Computed values

crystal & system & theory & remark & average absolute value of C_Q(²H) across 31 sites [MHz] & min abs(C_Q) for ²H over 31 sites [MHz] & maximum magnitude of the ²H quadrupolar coupling constant C_Q over 31 sites [MHz] & variability (1 SD) in the magnitude of the ²H QCC (C_Q) across 31 sites [MHz] & site-averaged ²H quadrupolar coupling magnitude abs(C_Q) over 5 sites bonded to 1 Ga [MHz] & site-averaged ²H quadrupolar coupling magnitude abs(C_Q) over 6 sites bonded to 1 Ga and 1 Zn [MHz] \\
\hline
a-In–Ga–Zn–O with cation ratio In:Ga:Zn = 1:3:2 & H on metal at interstitial H (charge -1) & HSE06 on r2SCAN geometries & such values missed their lab check, which had only other elements; a learned potential made the glass; some sites aren't minima in HSE06; some sites include a lasting rearrangement of the glass; most sites probably have a lower form & 0.060 & 0.025 & 0.104 & 0.019 & 0.075 & 0.069 \\